Simulation summary

Compound	System	Functional	Remark	Surface coverage that minimizes the energy per molecule (out of 2.38, 2.86 and 3.58) [molecules/nm²]
pristine (110) facet of Mo	ordered monolayer of the thiol C6H5F9S (R-SH → RS* + ½ H2, R = 1H,1H,2H,2H-perfluorohexyl)	rev-vdW-DF2	this kind of calculation missed its lab check	2.86